Simulation summary

Ti(NMe2)4 adsorbed on bare GaN(10-10), coverage 1.01 per nm², intact; r²SCAN+rVV10 (remark: not checked against measurements; partly dissociated, with a bond stretched by over 18%); energy of adsorption, negative when adsorption is favorable: -4.08 eV
Co(acac)3 adsorbed on Co/Si-terminated CoSi(100) precovered with 1.9 N(CH3)2 per nm², 1.56 nm² cell, acac: acetylacetonate; rev-vdW-DF2 (remark: this method missed its lab check on clean surfaces); E_ad (negative = bound): -1.11 eV; change in adsorption energy relative to the clean surface (positive = weaker binding): 1.05 eV
SiH₂Cl₂ on the fully Ge–H terminated Ge(111) surface, coverage 0.80 × 10¹⁴ cm⁻², molecular state; RPBE-D3//r²SCAN+rVV10 (remark: not checked against measurements); energy of adsorption, negative when adsorption is favorable: -0.25 eV
O₂ adsorbed on Ru(0001) precovered with 1.3 hfac per nm², 1.59 nm² cell, hfac: hexafluoroacetylacetonate; r²SCAN+rVV10//rev-vdW-DF2 (remark: the same calculation in rev-vdW-DF2 missed its lab check on clean surfaces; an adsorbed state may be short-lived; it may split as it lands); E_ad (negative = bound): -2.18 eV
AlEt3 adsorbed on hydroxylated monoclinic HfO2(001), with 7.6 bridging OH per nm², coverage 0.95 per nm², intact; HSE06-D3//r²SCAN+rVV10 (remark: not checked against measurements; counts from the monomer, though the vapour can be largely dimers); energy of adsorption, negative when adsorption is favorable: -2.10 eV
ZrCp(NMe2)3 adsorbed on a free monolayer of WSe2, coverage 0.66 × 10¹⁴ cm⁻², molecular state; rev-vdW-DF2//r²SCAN+rVV10 (remark: not checked against measurements); energy of adsorption, negative when adsorption is favorable: -0.68 eV
HCOOH/Rh(111) with 1.9 acac nm⁻² preadsorbed, 1.57 nm² cell, acac: acetylacetonate; rev-vdW-DF2 (remark: this method missed its lab check on clean surfaces); E_ad (negative = bound): -0.80 eV
CH₄ on the (101) surface of α-cristobalite SiO₂ carrying 4.9 Cl atoms per nm², coverage 0.61 × 10¹⁴ cm⁻², molecular state; HSE06-D3//r²SCAN+rVV10 (remark: not checked against measurements); energy of adsorption, negative when adsorption is favorable: -0.15 eV
MoO2Cl2 adsorbed on Si-terminated tetragonal MoSi2(112) precovered with 6.5 CH3 per nm², 1.24 nm² cell; RPBE//rev-vdW-DF2 (remark: the same calculation in rev-vdW-DF2 missed its lab check on clean surfaces; the surface itself rearranges; the layer rearranges into a higher form than its reference, and a lower one may exist; it may split as it lands; the layer has a lower arrangement that the search missed; may include a further rebuilding of the surface); E_ad (negative = bound): -0.01 eV
SiH₃N(CH₃)₂ on silicon-terminated tetragonal WSi₂(112) with a pre-existing N(CH₃)₂ coverage of 4.0 per nm², surface cell area 1.24 nm²; r²SCAN+rVV10//rev-vdW-DF2 (remark: the same calculation in rev-vdW-DF2 missed its lab check on clean surfaces); E_ad (negative = bound): -0.41 eV
MoO2F2 adsorbed on Mo(110) precovered with 3.6 C2H5 per nm², 1.12 nm² cell; r²SCAN+rVV10//rev-vdW-DF2 (remark: the same calculation in rev-vdW-DF2 missed its lab check on clean surfaces); E_ad (negative = bound): -4.45 eV
CH₃* on Al/Co-terminated CoAl(110) with 7.7 CH₃/nm² preadsorbed, surface cell area 0.91 nm²; r²SCAN+rVV10//rev-vdW-DF2 (remark: the same calculation in rev-vdW-DF2 missed its lab check on clean surfaces; the energy of spin polarization is rev-vdW-DF2's; the program warned about an electronic state; the slab's lower magnetic state isn't used); E_ad (negative = bound): -1.17 eV; change in adsorption energy relative to the clean surface (positive = weaker binding): 1.15 eV
SiH3N(CH3)2 adsorbed on Si-terminated NbSi2(10-12) precovered with 3.9 CH3O per nm², 1.53 nm² cell; RPBE//rev-vdW-DF2 (remark: the same calculation in rev-vdW-DF2 missed its lab check on clean surfaces; an adsorbed state may be short-lived); E_ad (negative = bound): -0.01 eV
CH₃OH on Al/Ru-terminated RuAl(110); optB88-vdW//rev-vdW-DF2 (remark: the same calculation in rev-vdW-DF2 missed its lab check); E_ad (negative = bound): -0.72 eV; energy of formation from CH₄(g), H₂O(g) and H₂(g): 0.43 eV
I* on Ir(111) with 7.8 pre-adsorbed Cl* per nm², surface cell area 1.03 nm²; optB88-vdW//rev-vdW-DF2 (remark: the same calculation in rev-vdW-DF2 missed its lab check on clean surfaces; the layer rearranges into a higher form than its reference, and a lower one may exist; the search may have missed a lower arrangement of the layer); E_ad (negative = bound): -2.10 eV; change in adsorption energy relative to the clean surface (positive = weaker binding): 0.92 eV
Hf(NMe2)4 adsorbed on fluorinated monoclinic ZrO2(001), with 7.5 bridging F per nm², coverage 0.93 × 10¹⁴ cm⁻², molecular state; rev-vdW-DF2//r²SCAN+rVV10 (remark: not checked against measurements); energy of adsorption, negative when adsorption is favorable: -2.66 eV
SiCl₂I₂ on a NiSi(010) surface terminated by both Ni and Si atoms (indexed with b < a < c); optB88-vdW//rev-vdW-DF2 (remark: the same calculation in rev-vdW-DF2 missed its lab check); E_ad (negative = bound): -0.89 eV; formation energy w.r.t. HCl(g) + SiH₄(g) + HI(g) + H₂(g): -3.84 eV
ring adsorbate cyclo[CH₂CH₂CH₂CH₂CH₂CH₂CH₂CH₂] on θ-CuAl₂(101) (Al/Cu-terminated); rev-vdW-DF2 (remark: this method missed its lab check); E_ad (negative = bound): -0.51 eV; energy of formation from CH₄(g) and H₂(g): 4.96 eV
AlH(CH₃)₂ on the Al/Ni-terminated (110) facet of NiAl after preadsorption of 2.4 Cp rings per nm², surface cell area 1.64 nm²; RPBE//rev-vdW-DF2 (remark: the same calculation in rev-vdW-DF2 missed its lab check on clean surfaces; the layer rearranges into a higher form than its reference, and a lower one may exist; the search may have missed a lower arrangement of the layer); E_ad (negative = bound): -0.57 eV
adsorbed acetic acid on the bare (100) surface of nickel, coverage 1.04 × 10¹⁴ cm⁻², molecular state; r²SCAN+rVV10 (remark: this method missed its lab check); energy of adsorption, negative when adsorption is favorable: -1.32 eV
MoOCl₄ adsorbate on the Si termination of Mo₃Si(110) with an existing CH₃ adlayer (5.9 CH₃ nm⁻²), surface cell area 1.35 nm²; rev-vdW-DF2 (remark: this method missed its lab check on clean surfaces; the layer rearranges into a higher form than its reference, and a lower one may exist); E_ad (negative = bound): -2.34 eV; change in adsorption energy relative to the clean surface (positive = weaker binding): 1.14 eV
AlEt3 adsorbed on fluorinated bixbyite In2O3(111), with 3.4 bridging F per nm², coverage 0.56 × 10¹⁴ cm⁻², molecular state; ωB97M-V//r²SCAN+rVV10 (remark: not checked against measurements; counts from the monomer, though the vapour can be largely dimers; at best metastable, as a reacted form is lower in r2SCAN+rVV10); energy of adsorption, negative when adsorption is favorable: -2.30 eV
Co(Me-amd)2 adsorbed on Si-terminated CoSi2(111) precovered with 8.1 H per nm², 1.49 nm² cell, Me-amd: N,N'-dimethylacetamidinate; r²SCAN+rVV10//rev-vdW-DF2 (remark: the same calculation in rev-vdW-DF2 missed its lab check on clean surfaces; it may split as it lands; the layer has a lower arrangement that the search missed; may be bound too weakly, as this method favours another spin); E_ad (negative = bound): -4.13 eV
hexafluoroacetylacetone (enol) adsorbed on bare Ta(110), coverage 0.81 per nm², intact; vdW-DF2 (remark: the same calculation in r2SCAN+rVV10 missed its lab check); energy of adsorption, negative when adsorption is favorable: -2.86 eV